| formula | symmetry | theory | calculated energy band gap [eV] |
|---|---|---|---|
| Y₂SiTe | No. 166 | DFT-HSE06 | 0.0 |